[r2SCAN+U] triclinic Na4CoO4 (P-1): net moment = 0.00 μB/atom